Computed values

Crystal; Symmetry; System; Method; Remark; Result; measured
CaHF; F-43m; Y substituting for Ca, 1 in 8; WC; -; substitutional energy 1.2 eV; -
lanthanum oxytelluride (La2O2Te); I4/mmm; (101) slab, 3.9-Å-thick slab; DFT (PBE); -; "mean nearest-neighbor separation 2.442 Å; separation of the film's two opposite outermost atomic planes 2.045 Å; shortest interatomic distance d_min 2.249 Å"; -
disilicon dinitride oxide (Si2N2O); -; (110) film, ~9 Å thick; HSE06@PBE; -; calculated minimum direct band gap 5.373 eV; -
tetragonal thallium monosulfide; I4/mcm; -; rev-vdW-DF2; -; formation energy from the elements -0.3 eV per atom; formation enthalpy = -52.72 kJ/mol (298 K)
Cd3HgZn4Se8; R3m; -; r2SCAN+rVV10; doubtful: it includes the strain energy of another functional's geometry; formation energy from the elements -0.7 eV per atom; -
magnesium zinc oxide MgZnO2; R3m; (11-20) slab, 4.9-Å-thick slab; PBE+D3(BJ); doubtful: it includes the strain energy of another functional's geometry; surface energy γ 1.5 J/m^2; -
La9Pd4Pt2 intermetallic; P1; -; SevenNet-l3i5 (machine-learned potential); -; average volume per atom 28 Å^3/atom; -
sodium iron trifluoride (NaFeF3); Cmcm; Li_i^{0} center, 30-atom supercell, referenced to the pure elements; DFT (PBE); -; formation energy E_f -0.5 eV; -